First-principles data

r2SCAN on r2SCAN+rVV10 geometries gives an F atom (bonded to Al of the surface; one of 2 alike) of reacted NF3 (split into NO (with O from the slab, with no bond to the surface) and 3 × F (on Al)) on amorphous Al2O3 with 7.2 F per nm² (coverage 0.90 per nm²) (remark: one small patch, and a learned potential made the glass; the surface is metastable, as it has a lower form; other products may be lower; less sure, as electrons probably drifted into a level that the hole pulls down) a Bader charge of F with the core hole (hole charge included) of -0.01 e and an adsorbate Bader electron gain in the core-hole state (overstates charge transfer) of 0.21.